crystal, system, method, remark, ΔE relative to wurtzite [meV per formula unit]
rock-salt GaN doped with 8.33 at.% Er (cation basis), "relaxed lattice parameters and positions (zero stress), one Ga44Er4N48 SQS, no configurational averaging", r²SCAN+rVV10, this method missed its lab check, 750.0
layered hexagonal (held flat) Al0.67Sc0.33N with Ti on 18.8% of the cation sites and compensating vacancies on 6.25% of the cation sites, "stress-free, one quasi-random Al20Sc16Ti9N48 cell", HSE06 on r²SCAN+rVV10 geometries, not checked against measurements, 8.8
NaCl-type GaN with 8.33% Mg and 8.33% Hf substitution on the cation sublattice, "relaxed lattice parameters and positions (zero stress), one Ga40Mg4Hf4N48 SQS, no configurational averaging", DFT (LDA), the same calculation in r2SCAN+rVV10 missed its lab check, 603.2
rock-salt Al0.75Sc0.25N with 12.5% Zr substitution and 4.17% compensating cation vacancies (both per cation site), "relaxed lattice parameters and positions (zero stress), one Al28Sc12Zr6N48 SQS, no configurational averaging", DFT-PBEsol, the same calculation in r2SCAN+rVV10 missed its lab check, 1.2
layered h-AlN (constrained flat) doped with 8.33 cat.% Mg and with O on 8.33% of the anion sites, "relaxed lattice parameters and positions (zero stress), one Al44Mg4N44O4 SQS, no configurational averaging", DFT-r2SCAN, not checked against measurements, 189.2
zinc blende AlN with In on 25% of the cation sites, "stress-free, one quasi-random Al36In12N48 cell", HSE06 on r²SCAN+rVV10 geometries, not checked against measurements, -13.8
"layered hexagonal Ga0.75Sc0.25N doped with 16.7 cat% Al, held flat", "relaxed lattice parameters and positions (zero stress), one Ga28Sc12Al8N48 SQS, no configurational averaging", r²SCAN+rVV10, not checked against measurements, 237.1
h-BN-like bulk Al0.67Sc0.33N (layers kept flat) with 18.8% of the cations replaced by Be and 6.25% of the N atoms removed for charge compensation, "relaxed lattice parameters and positions (zero stress), one Al23Sc16Be9N45 SQS, no configurational averaging", r²SCAN+rVV10, not checked against measurements, 73.0
"layered hexagonal GaN with Ge donors on 18.8% of the cation sublattice and compensating metal-site vacancies on 6.25% of it, flat layers imposed", "relaxed lattice parameters and positions (zero stress), one Ga36Ge9N48 SQS, no configurational averaging", DFT-r2SCAN, not checked against measurements, 403.4
zinc blende ZnO doped with 50% Cd on the cation sites, "relaxed lattice parameters and positions (zero stress), one Zn24Cd24O48 SQS, no configurational averaging", DFT (LDA), not checked against measurements, 14.0
zinc blende ZnO doped with 50% Mg on the cation sites, "relaxed lattice parameters and positions (zero stress), one Zn24Mg24O48 SQS, no configurational averaging", DFT-r2SCAN, not checked against measurements, 36.9
layered hexagonal (held flat) AlN with Ca on 16.7% of the cation sites and Zr on 16.7% of the cation sites, "stress-free, one quasi-random Al32Ca8Zr8N48 cell", DFT-PBEsol, not checked against measurements, 120.6
"layered hexagonal GaN doped with 4.17 cat% Er, held flat", "relaxed lattice parameters and positions (zero stress), one Ga46Er2N48 SQS, no configurational averaging", DFT-PBEsol, not checked against measurements, 432.2
ZB AlN containing 12.5% calcium and 12.5% zirconium (cation basis), "relaxed lattice parameters and positions (zero stress), one Al36Ca6Zr6N48 SQS, no configurational averaging", DFT-r2SCAN, not checked against measurements, 77.5
zinc blende GaN doped with 4.17% Yb on the cation sites, "relaxed lattice parameters and positions (zero stress), one Ga46Yb2N48 SQS, no configurational averaging", HSE06 on r²SCAN+rVV10 geometries, not checked against measurements, 24.7
ZB AlN containing 25% zinc and 8.33% tungsten (cation basis), "relaxed lattice parameters and positions (zero stress), one Al32Zn12W4N48 SQS, no configurational averaging", DFT-PBEsol, not checked against measurements, -34.3